At the r²SCAN-D4//ωB97X-D3(BJ) level, the gas-phase dissociative ionization e⁻ + CuCp(OH) → CuCp + OH⁺ + 2 e⁻ (remark: not checked against measurements; the double hybrid and the other functionals disagree) shows a thermodynamic threshold (T = 0 K) of 16.42 eV.
At the B2GP-PLYP-D3(BJ)//ωB97X-D3(BJ) level, the gas-phase ion-pair formation e⁻ + AlMe(iPr) → AlMe⁺ + iPr⁻ + e⁻ (remark: not checked against measurements) shows a thermodynamic threshold (T = 0 K) of 9.44 eV.
According to ωB97M-V//ωB97X-D3(BJ), the gas-phase dissociative ionization e⁻ + HfCp2F2 → HfCp2F⁺ + F + 2 e⁻ (remark: not checked against measurements) has a thermodynamic threshold (T = 0 K) of 12.06 eV.
According to PBE0-D3(BJ)//ωB97X-D3(BJ), dissociative electron attachment to gas-phase Si(CF3)F yielding Si(CF3)⁻ + F (remark: not checked against measurements) has a thermodynamic threshold (T = 0 K) of 4.10 eV.